Computed values

Calculations on monoclinic BaLa2F8 (space group C2/m, no. 12) with r2SCAN+rVV10 yield a volume of 16 Å³/atom.
Calculations on tetragonal YZrSn (space group I4/mmm, no. 139) with PBEsol yield a formation energy of -0.7 eV/atom.